Relaxed structures from a DFT study of the reaction Ti(N(CH3)2)2Cl2* → Ti(CH3NCH2)(N(CH3)2)Cl2* + H* on Al-terminated γ-TiAl(110) precovered with 5.8 C2H5 per nm²

They can include metastable forms and reference structures, such as a clean host or a free molecule. Learned potentials proposed many of the starting structures, and made any amorphous part.

A slab (Al48C16H40Ti36), relaxed in rev-vdW-DF2 with the first 48 atoms held:
140
Lattice="12.1905 0 0 -4.0635 11.2331 0 0 0 30" pbc="T T F"
Al 0 1.404 6
Al 4.064 1.404 6
Al 8.127 1.404 6
Al 0 4.212 6
Al 4.064 4.212 6
Al 8.127 4.212 6
Al 0 7.021 6
Al 4.064 7.021 6
Al 8.127 7.021 6
Al 0 9.829 6
Al 4.064 9.829 6
Al 8.127 9.829 6
Ti 2.032 0 7.404
Ti 6.095 0 7.404
Ti 10.159 0 7.404
Ti 2.032 2.808 7.404
Ti 6.095 2.808 7.404
Ti 10.159 2.808 7.404
Ti -2.032 5.617 7.404
Ti 2.032 5.617 7.404
Ti 6.095 5.617 7.404
Ti -2.032 8.425 7.404
Ti 2.032 8.425 7.404
Ti 6.095 8.425 7.404
Al 0 1.404 8.808
Al 4.064 1.404 8.808
Al 8.127 1.404 8.808
Al 0 4.212 8.808
Al 4.064 4.212 8.808
Al 8.127 4.212 8.808
Al 0 7.021 8.808
Al 4.064 7.021 8.808
Al 8.127 7.021 8.808
Al 0 9.829 8.808
Al 4.064 9.829 8.808
Al 8.127 9.829 8.808
Ti 2.032 0 10.212
Ti 6.095 0 10.212
Ti 10.159 0 10.212
Ti 2.032 2.808 10.212
Ti 6.095 2.808 10.212
Ti 10.159 2.808 10.212
Ti -2.032 5.617 10.212
Ti 2.032 5.617 10.212
Ti 6.095 5.617 10.212
Ti -2.032 8.425 10.212
Ti 2.032 8.425 10.212
Ti 6.095 8.425 10.212
Al 4.087 1.408 11.594
Al 8.114 1.368 11.598
Al -0.015 4.187 11.605
Al 8.124 4.184 11.615
Al -0.013 6.984 11.598
Al 8.15 7.025 11.594
Al -0.003 9.8 11.615
Al 4.048 9.803 11.604
Al -0.006 1.422 11.699
Al 4.095 4.262 11.67
Al 4.058 7.039 11.699
Al 8.159 9.879 11.671
Ti 2.094 2.866 12.947
Ti 6.158 8.483 12.947
Ti 2.106 0.025 13.036
Ti 6.132 2.791 13.015
Ti 10.099 5.514 13.025
Ti 6.17 5.641 13.036
Ti -1.995 8.408 13.016
Ti 1.971 11.13 13.025
Ti 10.104 0.004 13.072
Ti 10.033 2.738 13.108
Ti 1.977 5.621 13.072
Ti 1.906 8.355 13.108
Al 7.939 1.295 14.312
Al 4.105 1.435 14.279
Al -0.009 4.11 14.26
Al -0.188 6.912 14.312
Al 8.169 7.052 14.279
Al 4.055 9.726 14.26
Al 4.506 4.226 14.737
Al 7.971 4.216 14.718
Al -0.155 9.833 14.718
Al 8.572 9.843 14.739
H 10.727 0.477 14.97
H 2.6 6.095 14.97
C 9.921 1.275 15.061
Al 1.216 1.487 15.109
H 10.499 2.258 15.091
C 1.795 6.893 15.061
Al 5.28 7.103 15.109
H 2.374 7.876 15.089
C 9.352 1.062 16.498
C 1.228 6.682 16.499
H 8.28 1.325 16.612
H 2.861 3.669 16.633
H 0.155 6.943 16.613
H 6.926 9.284 16.634
C 3.891 4.06 16.664
C 8.291 4.337 16.718
C 7.955 9.679 16.665
C 0.164 9.958 16.718
H 5.971 0.047 16.757
H 9.443 0.002 16.778
H 1.321 5.624 16.782
H 10.035 5.658 16.76
H 10.446 3.951 16.912
H 2.319 9.573 16.912
C 0.765 1.896 17.027
C 4.832 7.509 17.028
H -0.55 10.734 17.05
H 4.831 2.119 17.089
H 0.796 2.999 17.108
H 3.824 5.052 17.136
H 7.578 5.113 17.051
H 8.904 7.744 17.096
H 4.862 8.611 17.111
H 7.882 10.672 17.135
H -0.29 1.626 17.196
H 9.881 1.677 17.242
H 7.956 3.408 17.209
C 9.695 4.706 17.202
H 3.778 7.236 17.201
H 1.756 7.301 17.24
H -0.17 9.029 17.211
C 1.568 10.329 17.201
C 4.781 3.141 17.509
C 8.848 8.766 17.514
H 5.818 3.506 17.557
H -2.309 9.137 17.565
H 2.699 1.526 18
H 6.771 7.139 17.991
H 1.559 0.181 18.145
C 1.636 1.277 18.129
H 5.634 5.792 18.138
C 5.71 6.889 18.125
H 9.745 4.812 18.3
H 1.618 10.438 18.299
H 4.418 3.047 18.547
H 8.482 8.671 18.551
H 1.338 1.639 19.128
H 5.416 7.247 19.126
